First-principles data

## AcRuTlH6 in P3m1, #156
r2SCAN results
atomic volume: 12 Å^3/atom

## Sc3Zr3RuBi2 in P-62m, #189
r2SCAN results
electric field gradient Vzz at Sc: -2.78 ×10²¹ V/m²
quadrupole asymmetry parameter for scandium: 0.66
magnitude of e²qQ/h at the Sc site: 14.8 MHz
highest ν_NQR(Sc): 3.03 MHz
electric field gradient Vzz at Zr: 4.15 ×10²¹ V/m²
quadrupole asymmetry parameter for zirconium: 0.93

## Sr2Pd4P3 in I-4m2
r2SCAN results
absorptive part of the interband relative permittivity at 3 eV: 9.8
absorptive part of the interband relative permittivity at 5 eV: 4.8

## Ba2IrGa in R3m, #160
r2SCAN+rVV10 results
Bader volume averaged over Ba sites: 46.2 Å3
Bader volume averaged over Ir sites: 32.3 Å3
Bader volume averaged over Ga sites: 20.1 Å3

## Na2Ag2NpS4 in C2/m
r2SCAN results
Bader volume averaged over Na sites: 10.2 Å3
Bader volume averaged over Ag sites: 20.3 Å3
Bader volume averaged over Np sites: 18.9 Å3
Bader volume averaged over S sites: 30.1 Å3

## MnCo5 in Cmmm, #65
r2SCAN results
L* value: 81
a* (CIELAB colour): 2
b*: 2
chroma in the CIE L*a*b* colour space: 3

## CaAl2Ge2 in P6_3/mmc, #194
r2SCAN results
11 component of the elastic stiffness tensor in Voigt notation: 136 GPa
12 component of the elastic stiffness tensor in Voigt notation: 38.0 GPa
13 component of the elastic stiffness tensor in Voigt notation: 30.8 GPa
33 component of the elastic stiffness tensor in Voigt notation: 104 GPa
44 component of the elastic stiffness tensor in Voigt notation: 24.2 GPa

## CaHfTeO6 in P-31c, #163
r2SCAN results
average Ca Bader charge: 1.68 e
average Hf Bader charge: 2.72 e
average Te Bader charge: 3.44 e
average O Bader charge: -1.31 e

## RbS2 in I-42d, #122
r2SCAN+rVV10 shifted to the HSE06 gap results
ordinary-ray index of refraction at a wavelength of 589 nm: 2.08
refractive index for 589 nm light polarised parallel to the c-axis: 1.86

## InPu2Cl6 in P-31m, #162
r2SCAN+U results
Pu–Cl nearest-neighbor distance: 2.81 Å
In–Cl nearest-neighbor distance: 3.21 Å

## YbGaAl in P6_3/mmc, #194
r2SCAN results
worst-axis ρ0λ: 18.0 ×10⁻¹⁶ Ω m²

## Sn4PTe2Se in P2/m, #10
r2SCAN+rVV10 results
Sn–P nearest-neighbor distance: 2.86 Å
Sn–Se nearest-neighbor distance: 2.95 Å
Sn–Te nearest-neighbor distance: 3.08 Å

## BaSc2F8 in C2
r2SCAN results
G-modulus: 24.2 GPa
E: 62.3 GPa
ν: 0.28
density ρ: 3.85 g/cm3
bulk modulus: 47.4 GPa
universal anisotropy: 1.2

## K2HgReCl8 in P2/m, #10
r2SCAN+rVV10 results
average K Bader charge: 0.87 e
average Hg Bader charge: 0.92 e
average Re Bader charge: 1.86 e
average Cl Bader charge: -0.56 e

## CsScP2SeS6 in C2
HSE06 results
calculated bandgap: 3.0 eV

## Ba6Ag5Ga in Immm, #71
r2SCAN results
absorptive part of the interband relative permittivity at 0.5 eV: 85
absorptive part of the interband relative permittivity at 0.75 eV: 27
absorptive part of the interband relative permittivity at 1 eV: 12
absorptive part of the interband relative permittivity at 1.25 eV: 10
absorptive part of the interband relative permittivity at 1.5 eV: 8.5
absorptive part of the interband relative permittivity at 2 eV: 5.9

## Ag2ZnO2 in P4_32_12, #96
r2SCAN results
electron eff. mass (ab plane): 0.52 m_0
conduction-band effective mass along c: 0.37 m_0

## TaFe4Au in F-43m, #216
r2SCAN results
density ρ: 12.4 g/cm3

## Hf2Cu3Ga in Fmmm, #69
r2SCAN results
plasma energy: 4.69 eV
Fermi velocity vF (rms): 4.33 ×10⁵ m/s
electrical resistivity times electron MFP: 10.2 ×10⁻¹⁶ Ω m²
plasma frequency along the direction where it is lowest: 3.59 eV
highest plasma frequency ωp in any direction: 6.19 eV
figure of merit ρλ along the optimal transport axis: 5.84 ×10⁻¹⁶ Ω m²

## C4H8MoNO3S2 in P21
r2SCAN+rVV10 results
2p orbital population per N atom (occupied states): 3.9
occupied N 2p band centre relative to the VBM: -6.03 eV
1s orbital population per H atom (occupied states): 0.6
occupied H 1s band centre relative to the VBM: -5.84 eV
4d orbital population per Mo atom (occupied states): 4.4
occupied Mo 4d band centre relative to the VBM: -3.11 eV

## Y3CoRh in P2_1/m, #11
r2SCAN results
4d orbital population per Y atom (occupied states): 2.0
occupied Y 4d band centre relative to EF: -1.89 eV
3d orbital population per Co atom (occupied states): 7.9
occupied Co 3d band centre relative to EF: -2.09 eV
4d orbital population per Rh atom (occupied states): 8.4
occupied Rh 4d band centre relative to EF: -2.56 eV

## Ca3MgSi2O8 in C2/c, #15
r2SCAN results
calculated Eg (direct): 5.83 eV

## CaAuAl in P4/nmm
r2SCAN results
5d orbital population per Au atom (occupied states): 9.7
occupied Au 5d band centre relative to EF: -5.35 eV
3p orbital population per Al atom (occupied states): 2.6
occupied Al 3p band centre relative to EF: -3.30 eV

## Y6AgIn in I4/mmm
r2SCAN results
Y 4d partial density of states at the Fermi level per eV per Y atom: 0.52
Ag 4d partial density of states at the Fermi level per eV per Ag atom: 0.041
In 5s partial density of states at the Fermi level per eV per In atom: 0.006
In 5p partial density of states at the Fermi level per eV per In atom: 0.53